Computed values

Formula, Symmetry, Case, Theory, Remark, Result
silver at the Σ5 (310)[001] symmetric tilt grain boundary in fcc iridium, -, one solute atom per 0.94 nm², RPBE, only its sign in r2SCAN was checked against measurements, "Rice-Wang embrittlement energy per solute atom, signed negative for embrittlers and positive for cohesion enhancers, solute at its lowest-energy site on either fracture surface -1.27 eV"
HNMe2 adsorbed on bare amorphous Al2O3, -, "coverage 0.90 per nm², intact", rev-vdW-DF2//r2SCAN+rVV10, "not checked against measurements; one small patch, and a learned potential made the glass", adsorbate binding energy Eb (more negative = stronger binding) -1.76 eV
adsorbed magnesium cluster of 2 atoms on the clean W-terminated WC(0001) surface, -, "lowest form found, unreacted with the surface", r2SCAN+rVV10, this method missed its lab check, "−E_form per atom of the adsorbed cluster, relative to isolated adatoms (positive = stable) 0.08 eV; single-atom removal energy, referenced to an isolated adatom on the surface 0.17 eV; per-atom energy with the bulk metal as zero -0.25 eV; mean adsorption energy per atom relative to free atoms (positive = exothermic) 2.07 eV"
La on Zr's site in a stack of amorphous ZrO₂ between TiN(001) electrodes with 5.2 more O per nm², -, "2.7 Å from the electrode's outer plane at interface 1, at a site bonded to 1 N + 6 O, 8.6×10¹³ per cm²", PBEsol, one site in one model; only its sign was checked against measurements, "change in n-type Schottky barrier height, ΔSBH_n (positive with rising EWF) 0.07 eV"
the reaction Hf(NH2)F2* → Hf(NH2)F* + F* on Hf/N-terminated HfN(100), -, -, optB88-vdW//rev-vdW-DF2, this method puts whole depositions too far uphill, "energy change of the surface reaction, each species adsorbed on its own 0.11 eV"
HfO2, Pca21, "Ti on Hf's site next to interstitial H, charge +2, C1 symmetry, local vibrational mode: the highest of 3, mainly a stretch of O-H", r²SCAN, -, harmonic vibrational frequency 3546 cm^-1; harmonic frequency with the defect's H replaced by D 2579 cm^-1; harmonic wavenumber after ¹⁶O → ¹⁸O isotopic substitution of one oxygen atom 0.97 Å from the defect's hydrogen 3535 cm^-1
the reaction Si3H8* → SiH3SiHSiH3* + H* on Si-terminated TaSi2(10-12) precovered with 7.9 Br per nm², -, 1.53 nm² cell, harmonic transition-state theory on RPBE//rev-vdW-DF2, "the surface itself rearranges; an adsorbed state may be short-lived; it may split as it lands; the layer has a lower arrangement that the search missed; the layer rearranges into a higher form than its reference, and a lower one may exist; may include a further rebuilding of the surface; only an estimate, as no saddle converged; the reactant is unbound in this method, so this means little", log10 k_fwd (s⁻¹) at 200 °C -17.3; log10 k_fwd (s⁻¹) at 300 °C -12.3; log10 k_fwd (s⁻¹) at 400 °C -8.8
RhSi (rhodium monosilicide), Pnma, "Znᵢ diffusion, axes b < a < c", optB86b-vdW on r2SCAN geometries, not checked against measurements, "migration barrier Em (∥ [010]) 0.31 eV; migration barrier within the (100) plane 0.65 eV; activation energy for migration in three dimensions 1.47 eV; transition-state solution energy of Zn, highest saddle, vs. elemental bulk Zn 2.79 eV"